Simulation summary

Pt<sub>2</sub>Mg<sub>5</sub>Ca in Immm
functional: DFT-r2SCAN
bandwidth of hyperbolic dispersion: 0.00 eV
average interband ε₂ between 800 and 2500 nm: 35

Hf<sub>6</sub>C<sub>3</sub>O<sub>2</sub>N in C2/m
functional: DFT-r2SCAN
bandwidth of hyperbolic dispersion: 0.00 eV
average interband ε₂ between 800 and 2500 nm: 37

InZn<sub>4</sub>Ag<sub>3</sub>Sr<sub>2</sub> in P-4m2
functional: DFT-r2SCAN
bandwidth of hyperbolic dispersion: 0.00 eV
average interband ε₂ between 800 and 2500 nm: 40

In<sub>6</sub>AgSr<sub>2</sub> in C2/m
functional: DFT-r2SCAN
bandwidth of hyperbolic dispersion: 0.00 eV
average interband ε₂ between 800 and 2500 nm: 46

NiFe<sub>2</sub> in Immm
functional: DFT-r2SCAN
bandwidth of hyperbolic dispersion: 0.00 eV
average interband ε₂ between 800 and 2500 nm: 22

ordered SrMg<sub>2</sub>Ga<sub>1.5</sub>Al<sub>0.5</sub> in P-4m2
functional: DFT-r2SCAN
bandwidth of hyperbolic dispersion: 0.00 eV
average interband ε₂ between 800 and 2500 nm: 28

SnPtNb<sub>14</sub> in Cmmm
functional: DFT-r2SCAN
bandwidth of hyperbolic dispersion: 0.00 eV
average interband ε₂ between 800 and 2500 nm: 63

YAuGa in C2/m
functional: DFT-r2SCAN
bandwidth of hyperbolic dispersion: 0.00 eV
average interband ε₂ between 800 and 2500 nm: 31